{"compound": "bilayer of H-WSTe (Te-W-S from the bottom) on H-WSTe (S-W-Te from the bottom) midway between AbA BaB and AbA CbC stacking", "system": "registry given bottom first, anions in caps", "method": "rev-vdW-DF2", "remark": "not checked against measurements; sensitive to the choice of valence shells", "energy difference ΔE with respect to the AbA BaB stacking order [meV per unit cell]": 42.94, "vertical separation between the closest atomic planes of neighboring layers [Å]": 3.742}